trigonal Hf$_2$NiCu$_3$AlGa in No. 156, 1/1 superlattice by OFR2 → DOS near E$_F$ (about ±0.4 eV) 0.447 states/eV per atom
tetragonal MnFeNi$_4$GaSi in No. 123, 1/1 superlattice by HSEsol → calculated VBM–CBM gap 0.00 eV
MnP-type PdGe in Pnma by r2SCAN+SOC → DOS near E$_F$ (about ±0.4 eV) 0.260 states/eV per atom
monoclinic In$_2$Ga$_2$AsPSb$_2$ in No. 3, 2/2 superlattice by r2SCAN → atomic volume 27.9 Å³ per atom